Computed values

| Crystal | Space group | Functional | Electron-phonon coupling λ |
|---|---|---|---|
| trigonal KBa2Nb3O9 | P-3m1 | linear response in r²SCAN | 0.20 |
| orthorhombic Y3C | Immm | linear response in r²SCAN | 0.67 |
| trigonal Zr2TiC3 | P-3m1 | linear response in r²SCAN | 0.22 |
| tetragonal In4PS3 | I4/mmm | linear response in r²SCAN | 0.97 |